We ran HSE06 on Ag$_{2}$LiS$_{4}$V (space group No. 31) and found that its calculated direct band gap is 1.91 eV. When GeO2 (space group Pbcn) is calculated with r²SCAN, the calculated direct band gap is 2.92 eV. When GeO2 (rutile, P42/mnm) is measured, the band gap is 4.68 eV. We ran HSE06 on AsGaO$_{4}$ (space group No. 65) and found that its calculated direct band gap is 2.82 eV and its calculated fundamental gap including spin–orbit effects is 2.82 eV. When CuAu-ordered GaAs$_{0.5}$P$_{0.5}$ is calculated with HSE06, the calculated direct band gap is 1.90 eV, the ρ$_{calc}$ is 4.71 g/cm3 and the decomposition energy (negative if stable) is 9 meV per atom. When GaAs0.5P0.5 (alloy, F-43m) is measured, the smallest direct gap is 2.04 eV (polycrystal, 1e+17 carriers per cm³, 300 K, electroreflectance).